Simulation summary

Crystal, Space group, System, Theory, Remark, net magnetization [Bohr magnetons per atom], experiment
NpAlGa, "P6/mmm, No. 191", superlattice with a 1 + 1 repeat, r²SCAN-L, -, 1.2, -
Fe3CoIn4, P4/mmm, -, DFT (PBEsol), doubtful, 0.7, -
Co4Fe, "R-3m, No. 166", -, DFT (PBEsol), -, 1.8, Fe0.2Co0.8 (alloy): saturation moment per atom = 1.95 μB
MnVFeSi, "Pmm2, No. 25", superlattice with a 4 + 4 repeat, DFT (PBEsol), doubtful, 0.5, -
CrCoGe, "P63/mmc, No. 194", -, DFT-LDA, -, 0.6, -
Fe6Al2N, "P4/mmm, No. 123", -, HLE17, -, 1.5, -
TaFe4Zn, "F-43m, No. 216", -, HISS, -, 1.4, -
FeNiCo6Al4, "Pmmm, No. 47", superlattice with a 1 + 1 repeat, r2SCAN meta-GGA, -, 0.7, -
LuVCo4, "F-43m, No. 216", -, PBEsol+SOC, doubtful, 0.3, -
Hf4Fe3Ir, "P4/mmm, No. 123", -, PBEsol+SOC, -, 0.1, -
Cu3FeS4, "P-43m, No. 215", -, HSE06 hybrid DFT, -, 0.4, -
Lu2MnNi2, "Immm, No. 71", -, N12, -, 0.6, -
ScTiAu2, "Pmm2, No. 25", superlattice with a 1 + 1 repeat, AM05, -, 0.1, -
Cs2NiRhS4, P2/m, 3 + 3 superlattice, r2SCAN meta-GGA, -, 0.1, -
TiNbFe3Pt3, Pmmm, 2 + 2 superlattice, r2SCAN meta-GGA, doubtful, 0.6, -
GdScCu4, "Pmna, No. 53", superlattice with a 2 + 2 repeat, DFT (PBEsol), -, 1.2, -